Calculated properties

hydrogen interstitial impurity at the Σ3 (112)[1-10] symmetric tilt grain boundary of CsCl-type RhAl (one solute atom per 0.87 nm²) was studied in DFT (r2SCAN) (remark: not checked against measurements), where its most negative segregation energy from an interstitial site in bulk RhAl (negative if segregation is favoured) equals -1.02 eV.